r2SCAN+rVV10 run on wurtzite AlN alloyed with B at 16.7% of the cation sites, (0001) film, equibiaxial strain -1%, one SQS realization (Al40B8N48), single polarization domain (remark: this method missed its lab check; functionals disagree widely) finished: piezoelectric constant d33,f of a clamped film (along its normal) = 1.81 pm/V
DFT (LDA) run on Y,Ta-codoped polar orthorhombic ZrO2 (Pca2₁) with 6.25% Y and 6.25% Ta on the cation sites, (001) thin film under +2% epitaxial strain, equal biaxial, one Zr28Y2Ta2O64 SQS supercell, single-domain, Cartesian 1 along the longest lattice vector of the polar cell, 3 along +P with fluorite as the zero of polarization (remark: not checked against measurements) finished: piezoelectric constant d33,f of a clamped film (along its normal) = -7.17 pm/V
DFT (PBEsol) run on wurtzite AlN alloyed with La at 33.3% of the cation sites, (0001) film, equibiaxial strain -2%, one SQS realization (Al32La16N48), single polarization domain (remark: the same calculation in r2SCAN+rVV10 missed its lab check) finished: piezoelectric constant d33,f of a clamped film (along its normal) = 3.69 pm/V
DFT (PBEsol) run on wurtzite GaN with Y on 33.3% of the cation sites, (0001) film at 0% biaxial strain, one quasi-random Ga32Y16N48 cell, single domain (remark: the same calculation in r2SCAN+rVV10 missed its lab check) finished: piezoelectric constant d33,f of a clamped film (along its normal) = 9.48 pm/V
r2SCAN+rVV10 run on polar orthorhombic (Pca21) ZrO2 with Lu on 6.25% of the cation sites and compensating vacancies on 1.56% of the O sites, (111) film at -2% biaxial strain, one quasi-random Zr30Lu2O63 cell, single domain, axis 1 the long one and 3 along the polarization as counted from fluorite (remark: not checked against measurements) finished: piezoelectric constant d33,f of a clamped film (along its normal) = -3.40 pm/V
DFT (r2SCAN) run on polar o-phase of HfO2 (Pca2₁), (101) thin film under +2% epitaxial strain, equal biaxial, single-domain, Cartesian 1 along the longest lattice vector, 3 along +P with fluorite as the zero of polarization (remark: not checked against measurements) finished: piezoelectric constant d33,f of a clamped film (along its normal) = -2.86 pm/V
DFT (r2SCAN) run on Si-substituted Pca2₁ HfO2, 6.25% of cation sites, no applied stress, random alloy modelled by one Hf30Si2O64 SQS, single-domain, axis convention: 1 the longest axis, 3 parallel to P on the fluorite-referenced branch (remark: not checked against measurements) finished: piezoelectric constant d33,f of a clamped film (along c) = -5.57 pm/V
DFT (LDA) run on Y-doped polar orthorhombic Hf0.5Zr0.5O2 (Pca2₁) with Y on 6.25% of cation sites and charge-compensating vacancies on 1.56% of O sites, (001) thin film under -2% epitaxial strain, equal biaxial, one Hf15Zr15Y2O63 SQS supercell, single-domain, Cartesian 1 along the longest lattice vector of the polar cell, 3 along +P with fluorite as the zero of polarization (remark: not checked against measurements) finished: piezoelectric constant d33,f of a clamped film (along its normal) = -2.56 pm/V